First-principles data

formula  space group  system  functional  Mg migration energy E_m (vacancy mechanism) [eV]
Mg2B2O5  P-1  ion: Mg, by: vacancy, directions: 1  r2SCAN (on a learned potential's structures, which DFT didn't relax again where its forces were small, with any size correction from that potential's own relaxations)  1.13